DFT results

Within rMS-RPBEl, TaIr2Ga(100) surface [I4/mmm] (t_film = 4.0 Å) is found to have a work function of 4.74 eV.
Within BEEF-vdW, AuSb(110) surface [Fm-3m] (t_film = 8.0 Å) is found to have a work function of 4.94 eV.
Sc6PtSe2(10-10) surface [P-62m] (t_film = 12.9 Å) was studied in optB88-vdW, where its work function equals 3.35 eV.
The (100) surface of CaRuRhC2 [I-4m2] (14.8 Å film) was studied in r2SCAN+SOC, where its work function equals 4.70 eV.